Formula & Functional & Remark & Dissociation energy at 0 K [eV] \\
\hline
gas-phase dissociation Si(NMe2)(OEt)⁺ → Si(OEt) + NMe2⁺ (rearranged) & ωB97M-V//ωB97X-D3(BJ) & not checked against measurements & 1.74 \\
gas-phase dissociation SeMe(NHtBu)⁺ → Se(NHtBu) + CH3⁺ & ωB97M-V//ωB97X-D3(BJ) & not checked against measurements; the ion is at best metastable & 4.69 \\